First-principles data

Task: estimate the ωB97M-V without VV10//ωB97X-D3(BJ) result for gaseous Ge(SiH3)4 (name: tetrakis(silyl)germane) (remark: not checked against measurements).
Answer: isotropic static electronic polarizability 23.6 Å^3

Task: estimate the PBE0-D3(BJ)//ωB97X-D3(BJ) result for the gas-phase reaction HfI4 + Si(OH)(OSiH3)3 → Hf(OH)I3 + SiI(OSiH3)3 (second reactant: a molecular model of a lone silanol; surface modeled: silica) (remark: not checked against measurements).
Answer: Δ_rH(298 K) 28.6 kJ mol⁻¹

Q: What does r²SCAN-D4//ωB97X-D3(BJ) give for the gas-phase ion-pair formation e⁻ + SiMe3(StBu) → SiMe3⁺ + StBu⁻ + e⁻ (remark: not checked against measurements)?
A: The thermodynamic threshold energy at 0 K is 7.98 eV.

Q: What does r2SCAN give for the noncentrosymmetric orthorhombic Pca2₁ polymorph of HfO2 (biaxial strain -3% in the (011) film plane, domain-wall-free switching through Pbcm with oxygen anions penetrating the cation planes) (remark: not checked against measurements)?
A: The ½ΔP on switching, c-axis component is 66.8 μC/cm2.